Simulation summary

Formula & Symmetry & Theory & Result \\
\hline
Pt4PdMn5 & C2/m & r2SCAN meta-GGA & ΔHf -0.72 eV/atom \\
GaIr2RuMn4 & I-4m2 & r2SCAN meta-GGA & magnetization M 0.00 μB per atom \\